PBEsol run on GeCu2O4 (Fddd, no. 70), P atom occupying a Ge lattice site, substituted fraction x = 1/4 (remark: not the ground state) finished: density of states within about 0.4 eV of the Fermi energy = 0.270 states/eV per atom, spin polarization near the Fermi level = -35.84 %, total magnetic moment per cell = 6.843 Bohr magnetons, largest local magnetic moment (spin contribution) = 0.557 Bohr magnetons
r2SCAN run on Au6AgSn (P-6m2) finished: density of states within about 0.4 eV of the Fermi energy = 0.265 states/eV per atom
r2SCAN+rVV10 run on Zr2VMnGe2 (P-4m2, no. 115), Cr atom occupying a Mn lattice site, substituted fraction x = 1/4 (remark: doubtful) finished: density of states within about 0.4 eV of the Fermi energy = 0.470 states/eV per atom, spin polarization near the Fermi level = -1.33 %, total magnetic moment per cell = 4.597 Bohr magnetons, largest local magnetic moment (spin contribution) = 3.485 Bohr magnetons
LDA run on Y9Al3N2 (P-3m1, no. 164), neutral antisite Al on the N sublattice, cell size N_atoms = 28 finished: density of states within about 0.4 eV of the Fermi energy = 0.691 states/eV per atom
HSE06 run on AgZnBi (C2/m, no. 12), neutral antisite Ag on the Bi sublattice, cell size N_atoms = 24 finished: density of states within about 0.4 eV of the Fermi energy = 0.263 states/eV per atom
rev-vdW-DF2 run on WCo2Ni (P4/mmm, no. 123), Pd atom occupying a Ni lattice site, substituted fraction x = 1/8 (remark: doubtful: the average over energy may be far from the value at the Fermi level itself, and can even change the other way) finished: density of states within about 0.4 eV of the Fermi energy = 0.860 states/eV per atom
LDA run on MgLaNi2P2 (P-3m1) finished: density of states within about 0.4 eV of the Fermi energy = 0.462 states/eV per atom
HSE06 run on ordered PtGe0.5Si0.5 (Pmc2_1, no. 26), neutral Ge vacancy (site 1 of 2), cell size N_atoms = 32 finished: density of states within about 0.4 eV of the Fermi energy = 0.206 states/eV per atom
r2SCAN+SOC run on ordered TiPtS0.5Se3.5 (P3m1, no. 156), Sb atom occupying a Se lattice site (site 6 of 7), substituted fraction x = 1/21 finished: density of states within about 0.4 eV of the Fermi energy = 0.297 states/eV per atom
HSE06 run on AgIn4Bi (Pm, no. 6), Pb atom occupying an In lattice site (site 3 of 4), 12.5% Pb-doped finished: density of states within about 0.4 eV of the Fermi energy = 0.379 states/eV per atom
r2SCAN run on Hf5CuSb3 (P6_3/mcm, no. 193) finished: density of states within about 0.4 eV of the Fermi energy = 0.504 states/eV per atom
r2SCAN+rVV10 run on La2IrNi4Sb3 (P-4m2, no. 115) finished: density of states within about 0.4 eV of the Fermi energy = 0.861 states/eV per atom